[DFT-PBEsol] tetragonal In3GaAs4 in I4/mmm, no. 139: volume per atom = 21.7 Å^3/atom
[vdW-DF3-opt2] monoclinic BaHfAsPO8 in Cm, no. 8, +0.8% (100) biaxial strain: calculated smallest valence-to-conduction band gap at the same k-point = 4.599 eV